Calculated properties

- hexagonal UNi₂Al₃ in P6/mmm, no. 191: DFT (r2SCAN) states at the Fermi level 0.46 per eV per atom